First-principles data

cubic CsRb₂IrH₆ (No. 225) by r²SCAN => nearest neighbours (Ir–H) 1.67 Å, nearest neighbours (Cs–H) 2.77 Å, nearest neighbours (Rb–H) 3.18 Å